DFT results

the gas-phase dissociative electron attachment e⁻ + AlHF → AlH⁻ + F by PBE0-D3(BJ)//ωB97X-D3(BJ) (remark: not checked against measurements) -> thermodynamic threshold energy at 0 K 4.93 eV